Sr<sub>3</sub>ZnPtO<sub>6</sub> (space group No. 167), vacant O site (Va<sub>O</sub>) / r2SCAN with HSE06 band edges (remark: further charges may be stable) / transition level above valence band (+2/+1): 0.39 eV / transition level below conduction band (+2/+1): 4.01 eV / transition level above valence band (+1/0): 1.34 eV / transition level below conduction band (+1/0): 3.05 eV
Bi12GeO20 (space group I23), Ge vacancy, in the growth that favours it most / r2SCAN with HSE06 band edges / formation energy with Fermi level in mid gap: 1.74 eV
YGaF6 (space group Fm-3m), (100) surface, ending in F over YGaF4 / DFT (r2SCAN) / filled surface states above valence top: 1.69 eV / tensile surface stress averaged over directions: 0.1 N/m
AgInW<sub>2</sub>O<sub>8</sub> (space group No. 13), vacant Ag site (Va<sub>Ag</sub>), at the allowed chemical potentials that minimize its formation energy / r2SCAN with HSE06 band edges (remark: further charges may be stable) / formation energy with Fermi level at valence band top (charge 0): 1.54 eV / formation energy with Fermi level at valence band top (charge -1): 2.28 eV